Computed values

Task: estimate the r²SCAN+rVV10 result for the reaction O-SiH(NMe2)2* + H → O-Si(NMe2)2* + H2 (hydrogen abstraction by a radical; following O-H* + SiH(NMe2)3 → O-SiH(NMe2)2* + HNMe2; the grafted Si is bonded to one O of the surface) on α-cristobalite SiO2(101) with 4.9 single silanols per nm² (1.63 nm² cell).
Answer: q_Bader of the reacting Si atom at the TS 3.06 e